Simulation summary

DFT-HSE06 run on Sn2CdIBr5 (space group Cm, #8) (remark: doubtful: it includes the strain energy of another functional's geometry) finished: mixing energy relative to CdSn2I6 and CdSn2Br6 in the C2/m structure = 9.681 meV atom⁻¹